Li4GeCO6 (C2) (at 12 GPa) was studied in mBJ, where its electron band mass equals 2.03 mₑ.
Within PBE, InGa2AlO6 (R3) (+1.2% biaxial strain in the (0001) plane) (remark: doubtful) is found to have a hole eff. mass (directional harmonic avg.) of 1.673 mₑ.